Simulation summary

Calculations on a complex of Zr substituting for Al and Sc substituting for Al in wurtzite aluminum nitride in P63mc (charge -1, spin 1, about Cs symmetry, nucleus: Al with 4 N at 1.83 to 1.90 Å, 3.24 Å from the atom with the most spin, mean of 2 alike) with HSE06 hybrid DFT (remark: the isotropic part lacks core polarization) yield an a_iso(²⁷Al) of 11.7 MHz and a ²⁷Al anisotropic hyperfine constant b (A∥ = a + 2b) of 0.75 MHz.
With PBEsol on HSE06 geometries, we obtain for a complex of Mg substituting for Al and Ge substituting for Al in corundum (alumina) (charge -1, spin 1/2, about C3 symmetry, nucleus: Al with 6 O at 1.85 to 2.00 Å, 3.53 Å from the atom with the most spin, mean of 3 alike) (remark: this charge is never the stable one; the isotropic part lacks core polarization) an a_iso(²⁷Al) of 5.34 MHz and a ²⁷Al anisotropic hyperfine constant b (A∥ = a + 2b) of 0.70 MHz.